Simulation summary

reedmergnerite (NaSi3BO8) by r2SCAN -> electron density of states mass 0.51 m_e, effective density of conduction states at 300 K 9.2e+18 per cm³, distance to the next conduction band 2.35 eV, hole mass 19 m_e, hole density of states mass 12 m_e, effective density of valence states at 300 K 1e+21 per cm³
Ca3Cr2O7 (space group I4/mmm) by r2SCAN -> mean spins with what they induce (Cr) 1.88 μB
Sr3InAlSn2 (space group Imm2) by r2SCAN -> elastic constant (C44) 18.5 GPa, elastic constant (C55) 26.3 GPa, elastic constant (C66) 29.4 GPa
Zr3Cu4Sn2 (space group P-62m) by r2SCAN -> resistivity times mean free path along worst axis 53.1 ×10⁻¹⁶ Ω m²
Mn2FeZn (space group Pmm2) by r2SCAN -> magnetic moment 0.00 μB per atom
Sr2IrSi3 (space group Fmmm) by r2SCAN -> absorption of a small sphere in water (400 to 700 nm) 18 μm²/μm³, absorption of a small sphere in water (700 to 1350 nm) 4.7 μm²/μm³
La2RuPt3Si4 (space group P-4m2) by r2SCAN -> shear modulus 81.7 GPa, Young's modulus 209 GPa, Poisson ratio 0.28, density 9.94 g/cm³, hydrostatic bulk modulus 157 GPa, universal anisotropy index 0.08
Sr2Co2O5 (space group Pm) by r2SCAN+U -> magnetic moment 0.00 μB per atom
Hf6MnTe2 (space group P-62m) by r2SCAN -> mean Bader charge (Hf) 0.86 e, mean Bader charge (Mn) -1.77 e, mean Bader charge (Te) -1.70 e
Fe3CoP4 (space group Pm) by r2SCAN -> magnetisation 0.078 T, spin polarisation at Fermi level 12 %
Hf6P2N (space group C2/m) by r2SCAN -> colour CIELAB (L*) 76, colour CIELAB (a*) -1, colour CIELAB (b*) 0.00, colour CIELAB (C*) 1
Cu6ZnGa2 (space group C2/m) by r2SCAN -> resistivity times mean free path along worst axis 10.4 ×10⁻¹⁶ Ω m²